Computed values

Task: estimate the TASK result for NbS2 in R-3m (-1.5% biaxial strain in the (0001) plane, other dimensions held).
Answer: density of states within about 0.2 eV of the Fermi level 0.534 states/eV per atom and mean Fermi velocity 4.882 10⁵ m/s